First-principles data

Crystal & Space group & System & Functional & Theoretical band gap [eV] \\
\hline
FeMnB8 & P2/m & - & HISS & 0.00 \\
WMo6 & I4/mmm & (101) surface, 9.3 Å film & HISS & 0.00 \\